DFT results

Within DFT (PBEsol), Hf3LiAl2 in P4/mmm is found to have a ΔHf of -0.11 eV/atom. Within DFT (r2SCAN), BaIrBr6 in R-3m is found to have a ΔHf of -1.22 eV/atom. Mg2LaBiO6 in R-3 was studied in AM05, where its ΔHf equals -2.13 eV/atom. Within DFT (r2SCAN), In2AlNAs2 in Cm is found to have a ΔHf of -0.39 eV/atom. Within WC, PbAl4Sb4S in R3m is found to have a ΔHf of -0.19 eV/atom. Hf4RhCu in P4/mmm was studied in hybrid DFT (HSE06), where its ΔHf equals -0.42 eV/atom. Within BEEF-vdW, Zn4SSe2Te in Amm2 is found to have a ΔHf of -0.66 eV/atom. Within DFT (LDA), CsCaCuSe2 in Cmme (remark: doubtful: it includes the strain energy of another functional's geometry) is found to have a ΔHf of -1.10 eV/atom. Ta2WPtSe8 in P3m1 was studied in DFT (LDA) (remark: doubtful: it includes the strain energy of another functional's geometry), where its ΔHf equals -0.52 eV/atom. ZnGaAlS2O2 in C2 was studied in MS-PBEl (remark: doubtful: it includes the strain energy of another functional's geometry), where its ΔHf equals -1.38 eV/atom. Cs2AuBr in P4/mmm was studied in DFT (LDA), where its ΔHf equals -1.21 eV/atom. Within OFR2, YScAsTe in R3m is found to have a ΔHf of -1.52 eV/atom.